First-principles data

r2SCAN meta-GGA predicts that AgPtCa6Sr2 [Fm-3m] has a m(Sr) of 0.09 μ_B and a m(Pt) of 0.07 μ_B.
r2SCAN meta-GGA predicts that Pu2MgNa3S6 [C2/m] has a m(Pu) of 4.38 μ_B.
r2SCAN meta-GGA gives CrAlSe3 [Pnma] a m(Cr) of 2.95 μ_B.
r2SCAN+U gives UTlKBr6 [P-31c] a m(U) of 1.97 μ_B.
r2SCAN meta-GGA gives AuMgF6 [R-3] a m(Au) of 0.42 μ_B.
r2SCAN+U+rVV10 predicts that VCeBr6 [C2/m] has a m(Ce) of 0.40 μ_B and a m(V) of 2.37 μ_B.
r2SCAN+U predicts that NiKFr2F6 [I4/mmm] has a m(Ni) of 0.91 μ_B.
r2SCAN meta-GGA gives AlWRu2 [Fm-3m] a m(Ru) of 0.23 μ_B and a m(W) of 0.08 μ_B.
r2SCAN meta-GGA predicts that inverse Heusler AlNiMn2 has a m(Ni) of 0.23 μ_B.
r2SCAN+U predicts that Tl2MoF6 [P-3m1] has a m(Mo) of 1.12 μ_B.
r2SCAN meta-GGA gives RhMnP [Pnma] a m(Mn) of 3.56 μ_B, a m(Rh) of -0.11 μ_B and a m(P) of -0.12 μ_B.
r2SCAN meta-GGA gives Ga6PdCe [P4/mmm] a m(Ce) of 1.01 μ_B.
r2SCAN meta-GGA predicts that PtCa6Sr2 [Fm-3m] has a m(Sr) of 0.08 μ_B and a m(Pt) of 0.04 μ_B.
r2SCAN meta-GGA predicts that CaCo4Zn8 [I4/mmm] has a m(Co) of 1.53 μ_B.
r2SCAN+rVV10 gives CdPuO8Te2 [C2/m] a m(Pu) of 1.65 μ_B.
r2SCAN+U predicts that Li4NiCo3P4O16 [Pm] has a m(Ni) of -1.73 μ_B.